Simulation summary

According to r2SCAN+rVV10, a Se_O center (4-fold site) in La2Ni2O5 [C2/c] (sublattice concentration 1/20) has a net spin magnetization integrated over the cell of 8 μB and a maximum atom-resolved spin moment of 1.592 μB.
According to GGA-PBEsol, an O_i^0 center in BaTi4S8 [R-3m] (pure-element reservoirs, 26-atom supercell) has an E_form of -0.9 eV.
According to GGA-PBEsol, the RuZn3 (100) surface [I4/mmm] (5.6-Å-thick slab) has a density of states N(E) averaged over approximately EF ± 0.2 eV of 0.851 states/eV per atom.
According to GGA-PBEsol, Al substituting for Pt (next to 11 Cu and 1 Pt) in Pt3Cu8 [C2/m] (1 in 9) has a substitution energy of -0.7 eV.
At the r²SCAN level, Pb4SnSSe4 [I4/m] shows a harmonic mean of the directional hole effective masses of 0.119 m0.
At the DSH level, CsLaSTe [R3m] shows a calculated largest Eg near the Fermi energy of 3.006 eV and a calculated E_LUMO − E_HOMO of 3.006 eV.
At the rev-vdW-DF2 level, the MgZn4S3Te2 (11-20) surface [R3m] (8.0-Å-thick slab) shows a calculated minimum direct band gap of 1.936 eV.
At the LDA level, a Ga_V^0 center in VMo3Ga2C2 [P3m1] (32 atoms/cell) shows a density of states N(E) averaged over approximately EF ± 0.4 eV of 0.575 states/eV per atom.
At the TM level, a Sb_Al center in zinc-blende aluminium nitride (sublattice concentration 1/27) (remark: doubtful: it includes the strain energy of another functional's geometry) shows a substitution energy of 7.1 eV.
According to SOGGA, an Al_Mn center in Na2MnSnO4 [P2/m] (sublattice concentration 1/4) has a density of states N(E) averaged over approximately EF ± 0.4 eV of 0.060 states/eV per atom, a spin polarisation near the Fermi level of -7.35 %, a net spin magnetization integrated over the cell of 14.81 μB and a maximum atom-resolved spin moment of 4.414 μB.
According to GGA-PBEsol, the W3Mo3Al2 (10-10) surface [R32] (10.1-Å-thick slab) has a work function of 4.4 eV.
According to M11-L, a neutral Mo-on-W antisite (next to 4 Mo and 4 W) in W3Mo [P4/mmm] (32-atom cell) has a density of states N(E) averaged over approximately EF ± 0.4 eV of 0.373 states/eV per atom.
At the GGA-PBEsol level, the Mo3Ge2Si4 (110) surface [I4/mmm] (9.1-Å-thick slab) shows a specific surface energy of 2.2 J m-2.
According to LAK, a neutral Pt vacancy (next to 1 Ca, 4 Pt, 3 Sn and 3 Y) in CaYPt4Sn2 [P-6m2] (32-atom cell, from the pure elements) (remark: doubtful: it includes the strain energy of another functional's geometry) has an E_form of 1.3 eV.
At the mBEEF level, MgZn3O4 [I4/mmm] (remark: doubtful: it includes the strain energy of another functional's geometry) shows a formation energy from the elements of -1.8 eV atom⁻¹.
At the HSE12 level, a Va_S^0 center (site 3 of 4) in a sheet of Hf2ZrS4Se2 (27 atoms/cell) (remark: doubtful) shows an ionization energy of 5.0 eV.